First-principles data

According to GGA-PBEsol, In₂GaBP₄ (Pmm2) has a K0 of 84 GPa.
At the mBEEF level, the (010) facet of Ag₂ZnSiS₄ (Pmn2₁) (13.8 Å film) shows an electron affinity χ of 3.5 eV.
According to GGA-PBEsol, ordered In₀.₆Al₀.₄P₀.₂As₀.₈ (Imm2) (remark: without LO-TO splitting) has a highest-frequency Γ mode without LO–TO splitting of 382 cm-1.
At the HISS level, a sheet of In2SiS3 (P-1) (3 layers) shows an IP of 5.3 eV.